Task: estimate the r2SCAN+rVV10 result for a 5-atom Ag cluster on β-Si3N4(10-10) with 4.5 NH2 and 4.5 NH per nm² (most stable 3D or vertical isomer).
Answer: shortest Ag-Ag distance within the cluster 2.56 Å, shortest distance to a surface N atom 2.28 Å, net Bader charge on the cluster -0.15 e, net Hirshfeld spin moment on the cluster 0.8 μB and adhesion energy against the free cluster frozen in this shape (positive if bound) 3.57 eV

Q: What does DFT (PBEsol) give for perovskite SrTiO3 with 2 Pb for Sr in 8 formula units (one quasi-random cell, stress-free, space group Pm, pseudocubic axes a ≤ b ≤ c) (remark: not checked against measurements; its symmetry isn't settled)?
A: The lattice constant a is 3.882 Å, the lattice constant b is 3.911 Å, the lattice constant c is 3.922 Å, the volume per formula unit is 59.56 Å³, the mean bond angle at the anions that join octahedra is 170.0 degrees and the largest deviation of a cell angle from 90° is 0.1 degrees.

Task: estimate the r2SCAN molecular dynamics result for one impact of a neutral 25 eV Ar atom on hydroxylated α-Al2O3(0001), with 15.3 bridging OH per nm² (incident along the normal, on a line that passes 1.44 Å from H 0.8 Å above the top and 0.95 Å from O at the top, slab at 0 K, depths below the host's highest atom, negative above it) (remark: the total energy wasn't well conserved; one trajectory, not a mean).
Answer: gain in potential energy (at 1.2 fs) -0.03 eV, gain in potential energy (at 7.1 fs) 0.03 eV, gain in potential energy (at 13 fs) 0.85 eV, gain in potential energy (at 19 fs) 4.42 eV, gain in potential energy (at 22.8 fs) 7.35 eV and gain in potential energy (at 26.9 fs) 9.09 eV

Task: estimate the PBEsol on rescaled r2SCAN geometries result for a nitrogen interstitial in hexagonal Re [P6_3/mmc, #194] (lowest-energy site, N coordinated by 6 Re, relative to gas-phase N2) (remark: the same calculation in r2SCAN missed its lab check on heats of solution).
Answer: solution energy (without zero-point energy) -0.01 eV and solution energy (with zero-point energy from r2SCAN) 0.02 eV

Task: estimate the r2SCAN+rVV10//rev-vdW-DF2 result for the reaction HfCpNCl2* → HfCpNCl* + Cl* on Hf/N-terminated HfN(100) (remark: this method puts whole depositions too far uphill).
Answer: reaction energy (each species adsorbed separately) -0.26 eV

Q: What does HSE06 on HSE06+D3(BJ) geometries give for an Al atom (bonded to 4 O at 1.81 to 1.85 Å and 1 F at 2.04 Å; bonded to the added F; 3.0 Å into the amorphous Al2O3 from the interface) at an O dangling bond (backed by two Al) with F in place of the O (charge 0; 2.0 Å into the amorphous Al2O3 from the interface) in a stack of single-layer MoS2 with an amorphous Al2O3 overlayer (remark: one small model of the interface)?
A: The intrinsic-atomic-orbital (IAO) charge of Al (ground state) is 1.38 e.

Q: What does harmonic transition-state theory on r2SCAN+rVV10//rev-vdW-DF2 give for the reaction Co(tmeda)Cl2* → CoCl2* + tmeda* on Si-terminated CoSi2(111) precovered with 8.1 H per nm² (1.49 nm² cell, tmeda: tetramethylethylenediamine) (remark: the same calculation in rev-vdW-DF2 missed its lab check on clean surfaces' barriers; the layer has a lower arrangement that the search missed; may be too fast, as any rise to the separated fragments isn't counted)?
A: The log10 of the reaction probability per collision from the gas (300 °C, if the layer doesn't block it) is 0.0.

Q: What does HSE06 ΔSCF on r2SCAN geometries give for an In atom (with a share of the trapped electrons; neighbours O at 2.15, 2.15, 2.21, 2.26 and 2.29 Å; nearest metal Ga at 3.02 Å; 2.08 Å from the defect) at an O vacancy (charge 0; the missing O was bonded to 4 In; nearest metals In at 1.8 Å, In at 2.1 Å, In at 2.4 Å, In at 2.6 Å and In at 3.8 Å) in amorphous In-Ga-Zn-O (In:Ga:Zn = 3:1:1) (remark: not checked against measurements; a learned potential made the glass)?
A: The core-level In 3d binding-energy shift (relative to its element's mean in the defect-free film) is -0.11 eV.

Q: What does binary-encounter-Bethe (BEB) theory on G0W0 levels//ωB97X-D3(BJ) give for gaseous Ni(EtCp)H (name: (ethylcyclopentadienyl)hydridonickel) (remark: not checked against measurements)?
A: The peak total electron-impact ionization cross section is 20.7 Å² and the electron energy at the peak of the ionization cross section is 82 eV.

Q: What does r2SCAN ΔSCF give for an O atom (neighbours In at 2.07 Å (which has 4 O), In at 2.11 Å (5 O), In at 2.14 Å (5 O); 2.1 Å from the defect) at an O vacancy (charge +2; the missing O was bonded to 4 In; nearest metals In at 2.2 Å, In at 2.6 Å, In at 2.7 Å, In at 2.8 Å and In at 3.6 Å) in amorphous In2O3 (remark: not checked against measurements; a learned potential made the glass; includes a lasting rearrangement of the glass; without the cell's charged background, about 0.2 eV higher per unit of positive charge)?
A: The core-level O 1s binding-energy shift (relative to its element's mean in the defect-free film) is 0.55 eV.

Task: estimate the PBEsol on r2SCAN geometries result for hafnium diffusing by the vacancy mechanism in tetragonal Ru2Al3 [I4/mmm, #139] (Hf_Ru + V_Ru start, lowest-energy pair with Hf on the Al site, rich limits from the elemental phases or spontaneous vacancy formation, competing phases ignored) (remark: the same calculation in r2SCAN missed its lab check; an upper bound; diffusion in real samples may be far faster).
Answer: activation energy of diffusion with equilibrium vacancies (Ru-rich) 5.30 eV and activation energy of diffusion with equilibrium vacancies (Al-rich) 3.63 eV

Task: estimate the PBEsol at r2SCAN's lattice result for Sb on Si's site next to interstitial F in zinc-blende SiGe [F-43m] (an ordered alloy, charge 0, Cs symmetry, local vibrational mode: the highest of 5 found about its light atoms, mostly of atoms other than the defect's F) (remark: the defect has a further local mode, which wasn't calculated).
Answer: harmonic wavenumber (64-site cell, one k-point) 421 cm-1

Task: estimate the PBEsol on r2SCAN geometries result for one excess Co atom in organosilicate low-k dielectric (SiCOH) with 1/4 of bridges as CH2 (energetically preferred site of each cell, arithmetic mean over cells) (remark: not checked against measurements; the glass is a bond-switching model).
Answer: transition level above valence band (+2/+1) 0.44 eV, transition level above valence band (+1/0) 2.67 eV and transition level above valence band (0/-1) 3.57 eV

Q: What does CCSD(T)//ωB97X-D3(BJ) give for gaseous Zr(O)H2 (name: dihydridooxozirconium)?
A: The adiabatic electron affinity is 1.39 eV.

Task: estimate the HSE06 ΔSCF on r2SCAN geometries result for a Ga atom (neighbours O at 1.81, 1.86, 1.94 and 2.18 Å; H at 1.68 Å; nearest metal Ga at 2.95 Å; 1.68 Å from the defect) at an O vacancy holding two H (charge +2; as one H on metal and a hydroxyl; the missing O was bonded to 3 Ga; nearest metals Ga at 1.9 Å, Ga at 2.0 Å, Ga at 2.1 Å, Zn at 3.0 Å and Ga at 3.1 Å) in Ga-Zn-O in the amorphous phase (Ga:Zn at. ratio 5:1) (remark: not checked against measurements; a learned potential made the glass; without the cell's charged background, about 0.2 eV higher per unit of positive charge).
Answer: core-level Ga 2p binding-energy shift (relative to its element's mean in the defect-free film) 0.33 eV

Task: estimate the result of a mean-field microkinetic model on RPBE//rev-vdW-DF2 (worse than guessing on published processes) for sequential thermal exposure of Si/Ti-terminated Ti5Si3(0001) to Ti(CH3CH(CH3)O)4 and then SiH3CH3 for Ti5Si3 ALD (doses: 10 Pa for 2 s then 100 Pa for 10 s, with 5 s purges) (remark: this model missed its lab check; the model has no sink for the precursor's carbon, so any that stays limits growth; saturation is unsure, as dense layers rebuild the surface; no growth of Ti5Si3; that may be false, as this functional puts deposition too far uphill).
Answer: net Si growth per cycle (100 °C) 0.00 atoms/nm², net Ti growth per cycle (100 °C) 0.00 atoms/nm², net Si growth per cycle (200 °C) 0.0057 atoms/nm² and net Ti growth per cycle (200 °C) 0.00 atoms/nm²

Task: estimate the optB88-vdW//rev-vdW-DF2 result for the reaction Ni(CH2CHCH2)(Cp)* + H* → Ni(CH2CHCH2)* + CpH* on Al/Ni-terminated NiAl(110) precovered with 10.7 H per nm² (slab cell with a surface area of 0.94 nm²) (remark: the same calculation in rev-vdW-DF2 missed its lab check on clean surfaces' barriers; the layer rearranges into a higher form than its reference, and a lower one may exist; the path may rise further; only an estimate, as no saddle converged).
Answer: activation barrier from the separately adsorbed reactants 1.19 eV

Task: estimate the r2SCAN+rVV10 result for Sr-doped monoclinic Hf0.5Zr0.5O2 (P21/c) with Sr on 6.25% of cation sites and charge-compensating vacancies on 3.12% of O sites (lattice-matched to the polar phase's (001) plane under 0% biaxial strain, own minimum-energy orientation, cation disorder from a single Hf15Zr15Sr2O62 SQS) (remark: not checked against measurements).
Answer: energy relative to the polar Pca21 film -11.0 meV per formula unit

Task: estimate the HSE06-D3(BJ)//r2SCAN+rVV10 result for the reaction Al* + 3 F* + 2 SiBr4(g) → Al vacancy + AlFBr2(g) + 2 SiFBr3(g) at a top Al atom (originally bonded to 5 F) on α-AlF3(11-20) (1.39 nm² slab cell) (remark: r2SCAN+rVV10 missed its lab check on which materials etch).
Answer: overall reaction energy per atom removed 3.37 eV

Q: What does r2SCAN meta-GGA give for an O atom (bonded to 2 Ga and 1 Zn; 3.68 Å from the defect) at interstitial H (charge +1; as a hydroxyl; nearest metals Ga at 2.4 Å, In at 2.7 Å, Ga at 3.0 Å, Zn at 3.1 Å and Ga at 3.4 Å) in amorphous In-Ga-Zn-O (In:Ga:Zn = 1:4:1) (remark: not checked against measurements; a learned potential made the glass; without the cell's charged background, about 0.2 eV higher per unit of positive charge; with the core hole its sign may differ)?
A: The initial-state O 1s binding-energy shift (relative to its element's mean in the defect-free film) is -0.33 eV and the initial-state O 1s binding-energy shift (relative to the same atom without the defect) is -0.02 eV.

Task: estimate the r2SCAN+rVV10 result for the reaction Al-O-H* + SiMe3(NMe2) → Al-O-SiMe3* + HNMe2 (next cycle's ligand exchange; following O-H* + AlMe3 → O-AlMe2* + CH4 and then O-AlMe2* + H2O → O-AlMe(OH)* + CH4 and then O-AlMe(OH)* + H2O → O-Al(OH)2* + CH4; the grafted Al is bonded to one O and one OH of the surface) on α-cristobalite SiO2(101) with 4.9 single silanols per nm² (1.63 nm² cell) (remark: the saddle covers only a later part of the step; the starting surface has a lower form).
Answer: change in the cell's outward dipole (at the transition state, from the surface before the step) -0.49 e Å

Task: estimate the RPBE on r2SCAN geometries result for platinum diffusing by the vacancy mechanism in orthorhombic Mo2C [Pbcn, #60] (replacing molybdenum, paired with a molybdenum vacancy, axes a < c < b, rich limits from the pure elements or spontaneous vacancy formation, competing compounds not considered) (remark: the same calculation in r2SCAN missed its lab check; diffusion in real samples may be far faster).
Answer: activation energy of diffusion with equilibrium vacancies (Mo-rich) 4.72 eV and activation energy of diffusion with equilibrium vacancies (C-rich) 4.44 eV

Q: What does RPBE give for N at a Σ = 13 (510)[001] symmetric tilt GB in body-centred cubic W (one impurity atom per 0.77 nm²) (remark: the same calculation in r2SCAN missed its lab check)?
A: The segregation energy from an interstitial site in bulk W (negative if bound) (most stable site) is -2.51 eV.

Task: estimate the r2SCAN meta-GGA result for titanium incorporated on the magnesium sublattice paired with a hydrogen interstitial in rock-salt MgO (charge +1, C3v symmetry, local vibrational mode: the highest of 2, mainly a stretch of Ti-H).
Answer: harmonic wavenumber 2128 cm-1 and harmonic wavenumber (D in place of the defect's H) 1524 cm-1

Q: What does DFT (PBEsol) give for (Zn, Si) co-doped layered hexagonal Al0.67Sc0.33N with 8.33% Zn and 8.33% Si on the cation sites, layers held flat (zero stress, one Al24Sc16Si4Zn4N48 special quasirandom structure (SQS)) (remark: not checked against measurements)?
A: The energy relative to the wurtzite phase is 79.0 meV per formula unit.

Q: What does DD-PBE0 on HSE06 geometries give for tungsten incorporated on the hafnium sublattice in orthorhombic HfO2 [Pca2_1, #29] (charge -1, spin 3/2, about C1 symmetry, nucleus: Hf with 7 O at 2.04 to 2.23 Å, 3.41 Å from the atom with the most spin) (remark: hardly checked against measurements for such a metal; the electron may be partly the host's own; the isotropic part lacks core polarization)?
A: The isotropic ¹⁷⁷Hf hyperfine coupling a is 4.27 MHz and the axial ¹⁷⁷Hf hyperfine coupling b (A∥ = a + 2b) is 0.19 MHz.

Task: estimate the r2SCAN meta-GGA result for Cl interstitial near the SiO2/Si3N4 interface (d = 2.5 Å from interface 2 into a-SiO2, bonding: 1 N (q = +1), 1 Si (q = -1), EF = VBM of a-Si3N4, reference: molecular Cl2) (remark: one site in one model; its depth differs with its charge; not checked against measurements).
Answer: formation energy (charge +1) 2.26 eV

Task: estimate the r2SCAN meta-GGA result for H interstitial in amorphous In-Si-Zn-O (In:Si:Zn = 3:1:2) (defect charge -1, In–H bond of 1.69 Å, H to nearest O 2.51 Å) (remark: a learned potential made the glass; this method's wavenumbers just missed their lab check).
Answer: highest harmonic wavenumber of H 1891 cm-1 and Bader charge of H -0.29 e

Task: estimate the HISS result for a Ge vacancy near the heterointerface of Si0.5Ge0.5 coherently grown on Si(001) (Si0.5Ge0.5 side of interface 1, depth 2.1 Å, 4 Si first neighbours) (remark: one site in one model; a nearby site is lower; a lower state of another sort isn't counted; the same calculation in HSE06 missed its lab check).
Answer: transition level above valence band of Si0.5Ge0.5 (0/-1) 0.51 eV

Q: What does r2SCAN meta-GGA give for zinc incorporated on the gallium sublattice paired with a beryllium interstitial in wurtzite GaN (charge +1, Cs symmetry, local vibrational mode: the 3rd highest of 7, in a phonon gap) (remark: its lab check passed, but had no case like this)?
A: The harmonic wavenumber is 515 cm-1.

Q: What does r2SCAN+rVV10 give for free-standing 1T-PtSe2 monolayer with an Cu interstitial inside the layer (remark: the same atoms are lower as another defect; not checked against measurements)?
A: The binding energy of the free neutral atom to the sheet (positive if bound) is 1.89 eV.

Q: What does ωB97M-V/C-PCM//B3LYP-D4 give for the aqueous cleavage of the Si-O bond of Si(OH)2-O in the ring Si(OH)2O(SiH2O)3 (a cluster model of SiO2) by H2PO4⁻ (3 further explicit waters, etchant at 1 mol/L, associative path) (remark: this method missed its lab check)?
A: The Gibbs energy barrier at 25 °C (largest rise from the reactants or any minimum reached first) is 71.6 kJ/mol and the log10 of the Eyring rate per bond in s⁻¹ (25 °C, 1 mol/L of etchant) is 0.2.